Relaxed structures from a DFT study of the recoil ejection of Cl from the surface of initially bare W(110), then modified (added Cl: 14.2 per nm²)

They can include metastable forms, forms that only their symmetry keeps from distorting, and reference structures, such as a clean host or a free molecule. Many lattices were held, and may come from another functional. Learned potentials proposed many of the starting structures, and made any amorphous part.

A slab (12 Cl and 60 W atoms, net moment 1.3 μB), relaxed in r2SCAN with the first 24 atoms held:
72
Lattice="10.4849 0 0 -3.8127 8.0879 0 0 0 28.7" pbc="T T F"
W 1.43 0.674 2
W 6.672 0.674 2
W -0.953 2.022 2
W 4.289 2.022 2
W 1.906 3.37 2
W 7.149 3.37 2
W -0.477 4.718 2
W 4.766 4.718 2
W -2.86 6.066 2
W 2.383 6.066 2
W 0 7.414 2
W 5.242 7.414 2
W 0 0 4.235
W 5.242 0 4.235
W 2.86 1.348 4.235
W 8.102 1.348 4.235
W 0.477 2.696 4.235
W 5.719 2.696 4.235
W -1.906 4.044 4.235
W 3.336 4.044 4.235
W 0.953 5.392 4.235
W 6.196 5.392 4.235
W -1.43 6.74 4.235
W 3.813 6.74 4.235
W 1.433 0.675 6.455
W 6.677 0.67 6.474
W 4.299 2.028 6.472
W 9.529 2.006 6.467
W 1.907 3.37 6.465
W 7.148 3.372 6.48
W -0.484 4.703 6.483
W 4.765 4.73 6.472
W 2.382 6.066 6.451
W 7.616 6.071 6.479
W 0.001 7.409 6.453
W 5.245 7.413 6.485
W 2.844 1.308 8.643
W 10.479 0.004 8.726
W 8.079 1.375 8.723
W 0.488 2.684 8.704
W 5.707 2.701 8.711
W -1.877 4.035 8.688
W 3.36 4.048 8.682
W 0.968 5.416 8.672
W 6.213 5.36 8.745
W -1.429 6.733 8.686
W 3.836 6.742 8.72
W 1.418 8.083 8.666
W 6.663 0.656 10.826
W 4.237 1.998 10.785
W 1.915 3.276 10.761
W 7.616 5.963 10.811
W 2.394 6.136 10.808
W 1.459 0.594 10.878
W -0.412 4.809 10.861
W 0.028 7.403 10.941
W 5.276 7.469 10.853
W 9.529 2.006 10.956
W 4.593 4.678 11.07
Cl 8.154 3.891 12.122
Cl 5.363 2.81 12.697
Cl 6.042 6.031 12.699
Cl 8.221 0.775 12.791
Cl 0.511 3.479 12.763
Cl 3.1 5.362 13.023
Cl 1.139 0.467 13.365
Cl 0.471 7.6 13.37
Cl -1.746 5.787 14.876
Cl 3.235 2.112 15.172
W -1.131 7.978 15.241
Cl 1.014 0.195 16.756
Cl 0.471 7.472 16.761
